compound; space group; system; theory; remark; substitution energy [eV]
ordered Zr0.5Ti0.5Si; Pmn21, #31; Ge replacing Si (next to 2 Si, 4 Ti and 3 Zr), 1 in 16; PBE; doubtful: it includes the strain energy of another functional's geometry; 0.43
CuAlCr4S8; I-4m2, #119; Sn replacing Cr, 1 in 8; PBE; -; 1.36
ordered Hf0.25Zr0.75N; Pm-3m, #221; Ta replacing Hf, 1 in 4; rev-vdW-DF2; doubtful: it includes the strain energy of another functional's geometry; 1.78
NiAl; R-3m; Li substituting for Ni, 1 in 16; PBE; -; 0.79
HfSn2S5Se; P3m1, #156; Sb replacing Se, 1 in 4; PBE+D3(BJ); -; 1.42
cubic Laves phase TiCo2; -; Ni replacing Co, 1 in 16; SevenNet-l3i5 (machine-learned potential); -; -0.04
Co3NiFe4; Im-3m, #229; Mn replacing Ni, 1 in 4; MACE-MPA-0 (machine-learned potential); -; 0.48
SnPtSe4; P-3m1, #164; Bi replacing Se (next to 3 Sn), 1 in 16; PBE+D3(BJ); -; 1.21
SnSi2Ge3; P3m1, #156; In replacing Sn, 1 in 4; r2SCAN; doubtful; 0.06
CaMg2Bi2; P-3m1, #164; Sn replacing Bi, 1 in 12; PBEsol; -; 0.76
CsBa2PI2; P-6m2, #187; Te replacing I, 1 in 8; PBE; doubtful: it includes the strain energy of another functional's geometry; 1.24
Si2CGe; R3m, #160; B replacing C, 1 in 7; PBEsol; doubtful; -1.32
NbWSe3Te; P3m1, #156; Ti replacing Nb, 1 in 4; PET-MAD-S 1.6 (machine-learned potential); doubtful: it includes the strain energy of another functional's geometry; -0.46
ZnGa2S4; -; In replacing Zn in a sheet, 1 in 4; LDA; doubtful: it includes the strain energy of another functional's geometry; 0.68
SrHfSb2; R-3m; Se substituting for Sb, 1 in 14; LDA; doubtful: it includes the strain energy of another functional's geometry; -1.50
Ba2HfPbO6; P4/mmm, #123; Sb replacing Pb, 1 in 4; optB86b-vdW; doubtful: it includes the strain energy of another functional's geometry; -2.08
Ga3P2As; P3m1, #156; Al replacing Ga (next to 4 P), 1 in 12; PBE; doubtful; -0.43
Nb2MoCN2; P-6m2, #187; Ru replacing Mo, 1 in 4; PBE; -; 2.79
Al3PSb2; Cm, #8; Zn replacing Al (next to 2 P and 2 Sb), 1 in 15; PBEsol; doubtful; 0.65
stannite-type Cu2ZnSnS4; -; P replacing S, 1 in 16; PBEsol; -; 1.10
Mg2Zn3O5; C2/m; N substituting for O (site 1 of 3), 1 in 15; PBE; -; 4.87
HfTi4N5; R-3m; O substituting for N (site 2 of 3), 1 in 20; r2SCAN; -; -1.61
inverse spinel MgGa2O4; Imma; Zn substituting for Ga (4-fold site), 1 in 16; LDA; doubtful: it includes the strain energy of another functional's geometry; 3.22
In5GaAlN7; Cm; Si substituting for N (site 2 of 7), 1 in 21; optB88-vdW; doubtful: it includes the strain energy of another functional's geometry; 3.61